Calculated properties

C54-TiSi2(001), restructured from the clean surface, after adsorbing 0.6 F per nm², removal of one surface atom as Ti(g), periodic surface cell, 1.57 nm² in area
functional: r²SCAN+rVV10
remark: not checked against measurements; a rebuilt layer, which a real surface needn't reach; an upper bound
removal energy of the most easily removed site found, with surface species providing any ligands: 6.91 eV